Computed values

formula & space group & case & method & remark & substitutional energy [eV] \\
\hline
Cu2Al3 & P-3m1 & substitutional gold on the copper site, 1 in 12 & PET-OMat-S (machine-learned potential) & - & -0.24 \\
ordered W0.5Mo0.5Te0.5Se1.5 & P1 & substitutional arsenic on the selenium site (site 3 of 6), 1 in 12 & MACE-MPA-0 (machine-learned potential) & doubtful: it includes the strain energy of another functional's geometry & 1.45 \\
PtCuAl4 & P4/mmm & substitutional cadmium on the copper site, 1 in 4 & DFT (PBEsol) & - & 1.06 \\
YSc2N3 & P-3m1 & substitutional germanium on the nitrogen site (next to 3 Sc and 3 Y), 1 in 12 & TPSS & doubtful: it includes the strain energy of another functional's geometry & 6.25 \\
Rb4Pd3Ni3S8 & C2 & substitutional gallium on the nickel site (site 3 of 3), 1 in 6 & r2SCAN+rVV10 & doubtful: it includes the strain energy of another functional's geometry & 0.85 \\
InAg3O2 & R-3m & Mg substituting for In, 1 in 4 & DFT (LDA) & doubtful: it includes the strain energy of another functional's geometry & -1.99 \\
Ga2Al5As5Sb2 & Cm & substitutional zinc on the aluminum site (site 1 of 5), 1 in 15 & DFT (PBEsol) & doubtful & 0.46 \\
CaPd2Ge2 & I4/mmm & Pb substituting for Ge, 1 in 10 & DFT (r2SCAN) & - & 0.79 \\
cobalt disilicide & R-3m & substitutional palladium on the cobalt site, under -1% of biaxial strain in the (111) plane, 1 in 8 & PET-OMat-S (machine-learned potential) & - & 0.67 \\
wurtzite CdS & P63mc & In substituting for Cd, 1 in 18 & PBEsol+D3(BJ) & doubtful: it includes the strain energy of another functional's geometry & 0.83 \\
ordered W0.75Mo0.25SeTe & Pm & substitutional antimony on the tungsten site (next to 4 Se, 2 Te and 2 W), 1 in 6 & DFT (r2SCAN) & doubtful: it includes the strain energy of another functional's geometry & 2.51 \\
NbSn2S6 & P-3m1 & As substituting for S (site 3 of 3), 1 in 24 & PET-OMat-S (machine-learned potential) & doubtful: it includes the strain energy of another functional's geometry & 1.34 \\